First-principles data

TASK gives Ga interstitial near the amorphous Al2O3/amorphous InGaZn4O7 interface (located 0.2 Å inside the amorphous Al2O3 layer from interface 1, coordinated by 4 O at charge +3 and by 3 O + 2 Zn at charge +1) (remark: one site in one model; a metastable level in HSE06; not converged with the cell's size; the same calculation in HSE06 missed its lab check) a transition level above valence band of amorphous InGaZn4O7 (+2/+1) of 1.26 eV.
HISS predicts that O-site C near the a-HfO2/a-InGaZn4O7 interface (a-HfO2 side of interface 1, d = 0.2 Å) (remark: one site in one model; one charge is only metastable; includes a wider rearrangement of the stack; the same calculation in HSE06 missed its lab check) has a transition level above valence band of amorphous InGaZn4O7 (+4/+3) of 4.63 eV, a transition level above valence band of amorphous InGaZn4O7 (+4/0) of 3.79 eV, a transition level above valence band of amorphous InGaZn4O7 (+2/+1) of 4.09 eV, a transition level above valence band of amorphous InGaZn4O7 (0/-1) of 4.67 eV and a transition level above valence band of amorphous InGaZn4O7 (0/-2) of 3.86 eV.